Calculated properties

Q: What does r2SCAN+D3(BJ)-ATM give for ZnCdHfO4 (#38)?
A: The me* is 0.30 m_0.

Task: estimate the HSE result for ScBiS2 (#1).
Answer: ΔHf -1.4 eV per atom